the reaction Al(C2H5)2(dmap)* → Al(C2H5)(dmap)* + C2H5* on Al-terminated θ-CuAl2(001), dmap: 1-dimethylamino-2-propoxide; r²SCAN+rVV10//rev-vdW-DF2 (remark: the same calculation in rev-vdW-DF2 missed its lab check; the barrier may be far too high, as the path may not begin at the reactant's lowest pose); activation barrier from the adsorbed reactant: 1.10 eV; energy of the transition state relative to the gas-phase reactant: -0.83 eV
reaction Mo(EtCp)2* → Mo(cyclo[C(CHCH3)CHCHCHCH])(EtCp)* + H* on Mo(110); RPBE//rev-vdW-DF2; activation barrier from the adsorbed reactant: 0.56 eV
CH3C(C)CH2* dissociation to CH3C(C)CH* + H* at the (111) surface of nickel; r²SCAN+rVV10//rev-vdW-DF2 (remark: the same calculation in rev-vdW-DF2 missed its lab check); activation barrier from the adsorbed reactant: 0.57 eV
RuH(PF3)* dissociation to Ru(PF3)* + H* at the (0001) surface of ruthenium; RPBE//rev-vdW-DF2 (remark: a bond is so stretched that an adsorbate may be little more than its pieces; a ligand is bound by another atom than usual); activation barrier from the adsorbed reactant: 0.22 eV
reaction Ti(N(CH3)2)2Cl* → Ti(N(CH3)2)2* + Cl* on Al-terminated Al3Ti(110); RPBE//rev-vdW-DF2; activation barrier from the adsorbed reactant: 0.39 eV
loss of the CH3C(O)CHC(CH2)O ligand from Ni(CH3C(O)CHC(CH2)O)* to give Ni* + CH3C(O)CHC(CH2)O* on the Si termination of NiSi2(111); r²SCAN+rVV10//rev-vdW-DF2 (remark: the same calculation in rev-vdW-DF2 missed its lab check; the saddle has no imaginary mode on a rigid slab; the surface itself rearranges; the barrier may be too low, as DFT didn't follow the whole path; an earlier saddle may be higher); activation barrier from the adsorbed reactant: 1.01 eV
the reaction CCHCHC* → 2 CHC* on Al/Ni-terminated NiAl(110); r²SCAN+rVV10//rev-vdW-DF2 (remark: the same calculation in rev-vdW-DF2 missed its lab check); activation barrier from the adsorbed reactant: 1.31 eV
Ir(c-CCH2CH2CHCHCH2CH2CH)* → Ir* + c-CCH2CH2CHCHCH2CH2CH* on Ir(211); optB88-vdW//rev-vdW-DF2 (remark: the same calculation in rev-vdW-DF2 missed its lab check; a much lower path may exist); activation barrier from the adsorbed reactant: 1.72 eV
CH3CCH(a) → CH3CC(a) + H(a) on Al3Sc(111)-Al/Sc; r²SCAN+rVV10//rev-vdW-DF2 (remark: the same calculation in rev-vdW-DF2 missed its lab check); activation barrier from the adsorbed reactant: 1.46 eV; energy of the transition state relative to the gas-phase reactant: -0.91 eV
the reaction H2* → 2 H* on Si-terminated CoSi2(111) precovered with 16.1 Si per nm², 1.12 nm² cell; rev-vdW-DF2 (remark: this method missed its lab check on clean surfaces' barriers); activation barrier from the adsorbed reactant: 0.75 eV; reverse activation barrier from the separately adsorbed products: 1.49 eV; energy of the transition state relative to the gas-phase reactant: 0.71 eV
the reaction Al(acac)* → Al* + acac* on Rh(211), acac: acetylacetonate; rev-vdW-DF2 (remark: this method missed its lab check); activation barrier from the adsorbed reactant: 1.68 eV
MoO(HCl)NCl3* → MoONCl3* + HCl* on the Mo/N-terminated β-Mo2N(001) surface; RPBE//rev-vdW-DF2 (remark: only an estimate, as no saddle converged; the top lies below the separated reactants or products); activation barrier from the adsorbed reactant: -0.03 eV
SiH3CH3(a) → SiH2CH3(a) + H(a) on NiSi(111)-Ni/Si; optB88-vdW//rev-vdW-DF2 (remark: the same calculation in rev-vdW-DF2 missed its lab check); activation barrier from the adsorbed reactant: 0.28 eV; energy of the transition state relative to the gas-phase reactant: -0.13 eV
reaction Ta((CH3)3CN)(N(CH3)2)* → Ta(N(CH3)2)* + (CH3)3CN* on N-terminated ε-TaN(10-11); r²SCAN+rVV10//rev-vdW-DF2 (remark: the same calculation in rev-vdW-DF2 missed its lab check; the saddle has no imaginary mode on a rigid slab); activation barrier from the adsorbed reactant: 1.03 eV
IrCl2(a) → IrCl(a) + Cl(a) on IrAl(110)-Al/Ir; rev-vdW-DF2 (remark: this method missed its lab check; only an estimate, as no saddle converged); activation barrier from the adsorbed reactant: 0.35 eV
the reaction NH* → H* + N* on Cu(111); rev-vdW-DF2 (remark: this method missed its lab check); activation barrier from the adsorbed reactant: 2.10 eV
the reaction SiF2I* → SiFI* + F* on Si-terminated C54-TiSi2(111); optB88-vdW//rev-vdW-DF2 (remark: the same calculation in rev-vdW-DF2 missed its lab check); activation barrier from the adsorbed reactant: 0.51 eV
AlH(CH3)F(a) → Al(CH3)F(a) + H(a) on RhAl(110)-Al/Rh; r²SCAN+rVV10//rev-vdW-DF2 (remark: the same calculation in rev-vdW-DF2 missed its lab check; the top lies below the separated reactants or products); activation barrier from the adsorbed reactant: 0.05 eV; energy of the transition state relative to the gas-phase reactant: -3.05 eV
Ta(CO)2(a) → Ta(CO)(a) + CO(a) at the Al-terminated Al3Ta(110) surface; optB88-vdW//rev-vdW-DF2 (remark: the same calculation in rev-vdW-DF2 missed its lab check); activation barrier from the adsorbed reactant: 1.43 eV
decomposition of surface-bound SiCl3CH3 to surface-bound CH3 and SiCl3 on silicon-terminated tetragonal MoSi2(112); r²SCAN+rVV10//rev-vdW-DF2 (remark: the same calculation in rev-vdW-DF2 missed its lab check; a lower path, on which other bonds change too, may exist); activation barrier from the adsorbed reactant: 1.83 eV; energy of the transition state relative to the gas-phase reactant: 1.37 eV
SiBr(CH3)3* dissociation to Si(CH3)3* + Br* at the (110) surface of tungsten; RPBE//rev-vdW-DF2; activation barrier from the adsorbed reactant: 0.57 eV; energy of the transition state relative to the gas-phase reactant: 0.66 eV
CH2N* → CH2* + N* on the Hf/N-terminated HfN(100) surface; r²SCAN+rVV10//rev-vdW-DF2 (remark: the same calculation in rev-vdW-DF2 missed its lab check; the program warned about an electronic state); activation barrier from the adsorbed reactant: 1.50 eV
splitting of adsorbed cyclo[CH(SiCl2)CHCHCHCH] into adsorbed Cp and adsorbed SiCl2 on the Si-terminated (110) facet of Mo3Si; RPBE//rev-vdW-DF2 (remark: the barrier may be far too high, as the path may not begin at the reactant's lowest pose); activation barrier from the adsorbed reactant: 0.78 eV
COH* → OH* + C* on Al-terminated γ-TiAl(110); RPBE//rev-vdW-DF2; activation barrier from the adsorbed reactant: 0.06 eV
HCO(a) → CO(a) + H(a) on CoAl(110)-Al/Co; r²SCAN+rVV10//rev-vdW-DF2 (remark: the same calculation in rev-vdW-DF2 missed its lab check; the saddle is mainly another motion than the bond's breaking; the slab's lower magnetic state isn't used); activation barrier from the adsorbed reactant: 0.78 eV
CoH(PF3)3(a) → Co(PF3)3(a) + H(a) on CoSi(100)-Co/Si; r²SCAN+rVV10//rev-vdW-DF2 (remark: the same calculation in rev-vdW-DF2 missed its lab check; the energy of spin polarization is rev-vdW-DF2's; the slab's lower magnetic state isn't used); activation barrier from the adsorbed reactant: 0.28 eV
conversion of cyclo[CH(SiCl3)CHCHCHCH]* to cyclo[CH(SiCl2)CHCHCHCH]* + Cl* over PtSi(011) (Si-terminated, axes chosen so that b < a < c); optB88-vdW//rev-vdW-DF2 (remark: the same calculation in rev-vdW-DF2 missed its lab check); activation barrier from the adsorbed reactant: 1.10 eV; energy of the transition state relative to the gas-phase reactant: -1.10 eV
decomposition of *B2 to 2 *B over tetragonal WSi2(112) with silicon termination; r²SCAN+rVV10//rev-vdW-DF2 (remark: the same calculation in rev-vdW-DF2 missed its lab check; the surface itself rearranges; the barrier may be too low, as DFT didn't follow the whole path); activation barrier from the adsorbed reactant: 1.72 eV